First-principles data

transition-state theory on rev-vdW-DF2//r2SCAN+rVV10 (no better than guessing on published processes) gives the initial uptake of tetrakis(dimethylamido)hafnium after the inhibitor butyl(dimethylamino)dimethylsilane (100 Pa; a layer with a one-molecule gap in each cell wherever it stays) on bare W(110) surface versus an amorphous Si$_3$N$_4$ surface with 4.3 NH$_2$ per nm² and 4.3 NH per nm² (gas-phase precursor at a pressure of 10 Pa) (remark: this method missed its lab check on sticking probabilities; first steps on ideal surfaces, not a film's selectivity; one patch of a glass that a learned potential made; the slab has a lower form; this approach missed its lab check on selectivity; uptake on W(110) is rough) a log10[uptake rate on W(110) / uptake rate on Si$_3$N$_4$] at 150 °C of -4.6.